Simulation summary

At the rev-vdW-DF2//r2SCAN+rVV10 level, the reaction Ru(tmm)(CO)3 → Ru(tmm)(CO)2* + CO* (Ru(tmm)(CO)3 = tricarbonyl(trimethylenemethane)ruthenium) at a full inhibitor layer of butylsilane (bound by SiH3(nBu) → SiC4H10* + H2; 6.3 per nm²), less one molecule per cell, on bare Ru(0001) surface (surface cell area 1.57 nm²) (remark: not checked against measurements; a spectator ligand has slipped on or left its metal; other bonds change too; the inhibitors move aside, over an unknown barrier; the reference layer relaxed to a lower form) shows a reaction energy (from the separated reactants to the adsorbed products) of 2.36 eV.
According to optB88-vdW//r2SCAN+rVV10, the reaction MoCl5 → MoCl4* + Cl* at a full inhibitor layer of butanethiol (bound by BuSH → C4H9S* + ½ H2; 6.1 per nm²) on bare W(110) (1.48 nm² cell) (remark: not checked against measurements; the inhibitors move aside, over an unknown barrier; the top may be a constrained point on the way into the layer) has a transition-state energy (relative to the separated reactants) of 2.25 eV and a shift of the transition-state energy by the inhibitor (inhibited less uninhibited surface, each at its best site) of 8.24 eV.
According to transition-state theory on r2SCAN+rVV10, RuO4 adsorbed on a full inhibitor layer of isopropanol (bound by iPrOH → C3H7O* + ½ H2; 3.4 per nm²), less one molecule per cell, on bare Cu(111) surface (10 Pa gas pressure, 1.48 nm² cell) (remark: not checked against measurements; the inhibitors move aside, over an unknown barrier; with estimated vibrations) has a log10 of the equilibrium fractional coverage by the intact molecule, ignoring reactions (250 °C) of 0.0.
At the ωB97M-V//r2SCAN+rVV10 level, the reaction Hf(NMe2)4 → HfC8H24N4(H)* (in which the surface's O-H bond parts, with what it took from the surface in brackets; Hf(NMe2)4 = tetrakis(dimethylamido)hafnium) at a full inhibitor layer of imidazole (bound by imidazole + OH* → C3H3N2* + H2O; 3.3 per nm²) on amorphous HfO2 film surface with an areal OH density of 6.7/nm² (surface cell area 1.19 nm²) (remark: not checked against measurements; one patch of a glass that a learned potential made) shows a reaction energy (from the separated reactants to the adsorbed products) of -2.06 eV.
At the transition-state theory on rev-vdW-DF2//r2SCAN+rVV10 level, the reaction [C8H18O3P]* + Mo(CO)6 → [C8H18O3P]Mo(CO)5* + CO at a full inhibitor layer of octylphosphonic acid (bound by OctPO3H2 → PC8H18O3* + ½ H2; 5.0 per nm²), less one molecule per cell, on pristine TiN(100) (10 Pa gas pressure, 1.78 nm² cell) (remark: not checked against measurements; from a constrained structure, not a true saddle; with estimated vibrations) shows a Arrhenius activation energy of the reaction from the adsorbed state (250 °C) of 3.75 eV, a log10 of the rate constant of the reaction from the adsorbed state in s⁻¹ (250 °C) of -25.5 and a log10 of the reaction probability per collision (250 °C) of -38.8.
According to r2SCAN+rVV10, the reaction Ru(acac)2(CO)2 → Ru(acac)(CO)2* + acac* (Ru(acac)2(CO)2 = bis(acetylacetonato)dicarbonylruthenium) on bare Mo(110) (1.54 nm² cell) (remark: not checked against measurements; a structure isn't fully relaxed) has a reaction energy (from the separated reactants to the adsorbed products) of -6.39 eV.
According to r2SCAN+rVV10, HfCl4 adsorbed on a full inhibitor layer of (dimethylamino)trimethylsilane (bound by SiMe3(NMe2) + H* → SiC3H9* + C2H7N; 2.3 per nm²), less one molecule per cell, on hydroxylated rutile SnO2(110), with 4.7 terminal OH and 4.7 bridging OH per nm² (surface cell area 1.29 nm²) (remark: sensitive to the slab's thickness) has a shortest distance from the molecule's Cl to the surface's H of 2.01 Å, a shortest distance from the molecule's Hf to the surface's O of 2.17 Å, a height of the precursor's Hf above the undisturbed layer's top heavy atom of -0.7 Å and a net Bader charge of the adsorbed molecule of -0.06 e.
At the transition-state theory on r2SCAN+rVV10 level, H2 adsorbed on a full inhibitor layer of 3-hexyne (bound by hexyne → C6H9* + ½ H2; 3.0 per nm²) on bare Pt(111) surface (surface cell area 1.67 nm²) (remark: this method missed its lab check on layers' densities and losses) shows a log10 of the prefactor of molecular desorption in s⁻¹ (250 °C) of 12.2, a log10 of the rate constant of molecular desorption in s⁻¹ (150 °C) of 12.4, a log10 of the rate constant of molecular desorption in s⁻¹ (250 °C) of 12.4, a log10 of the rate constant of molecular desorption in s⁻¹ (350 °C) of 12.3 and a log10 of the rate constant of molecular desorption in s⁻¹ (450 °C) of 12.3.
At the transition-state theory on r2SCAN+rVV10 level, bis(acetylacetonato)dicarbonylruthenium adsorbed on amorphous Al2O3 film surface with an areal OH density of 7.2/nm² (10 Pa gas pressure, 2.22 nm² cell) (remark: not checked against measurements; one patch of a glass that a learned potential made; the slab has a lower form) shows a log10 of the equilibrium fractional coverage by the intact molecule, ignoring reactions (250 °C) of -3.6.
According to HSE06-D3(BJ)//r2SCAN+rVV10, the reaction MoOF3* + H2 → MoHOF2* + HF on native W oxide modelled as amorphous WO3 at an OH density of 4.1 nm⁻², after the reaction O-H* + MoOF4 → O-MoOF3* + HF (surface cell area 1.46 nm²) (remark: not checked against measurements; one patch of a glass that a learned potential made; the precursor's own reaction is doubtful) has an activation barrier (from the adsorbed state) of 1.44 eV, a transition-state energy (relative to the separated reactants) of 1.41 eV, a reaction energy (from the separated reactants to the adsorbed products) of 1.07 eV, a reaction energy (from the separated reactants to the separated products) of 1.46 eV, a reaction energy (from the separated reactants to the separated products, with the surface annealed) of 1.13 eV and a desorption energy of the gaseous product of 0.39 eV.
At the transition-state theory on rev-vdW-DF2//r2SCAN+rVV10 level, the reaction Hf(NMe2)4 → C8H23HfN4* + H* (by C-H scission; Hf(NMe2)4 = tetrakis(dimethylamido)hafnium) at a full inhibitor layer of aniline (bound by aniline → C6H6N* + H*; 4.5 per nm²), less one molecule per cell, on pristine C54-TiSi2(001) (10 Pa gas pressure, 1.57 nm² cell) (remark: not checked against measurements; assumes that the H is carried off; other bonds change too; the inhibitors move aside, over an unknown barrier; the slab has a lower form; with estimated vibrations) shows a log10 of the net rate per site in s⁻¹, ignoring competing reactions (150 °C) of -20.9, a log10 of the net rate per site in s⁻¹, ignoring competing reactions (250 °C) of -18.3 and a log10 of the net rate per site in s⁻¹, ignoring competing reactions (350 °C) of -16.5.
At the transition-state theory on rev-vdW-DF2//r2SCAN+rVV10 level, the reaction O-H* + Si(NCO)4 → O-Si(NCO)3* + HNCO at a full inhibitor layer of (dimethylamino)trimethylsilane (bound by SiMe3(NMe2) + H* → SiC3H9* + C2H7N; 2.8 per nm²), less one molecule per cell, on amorphous SiO2 with 4.1 OH per nm² (1.45 nm² cell, gas at 10 Pa) (remark: not checked against measurements; one patch of a glass that a learned potential made; the slab has a lower form; with estimated vibrations) shows a Arrhenius activation energy of the reaction from the adsorbed state (250 °C) of 1.44 eV, a log10 of the rate constant of the reaction from the adsorbed state in s⁻¹ (250 °C) of -2.8, a log10 of the reverse rate constant in s⁻¹ (250 °C) of -0.6 and a log10 of the reaction probability per collision (250 °C) of -14.5.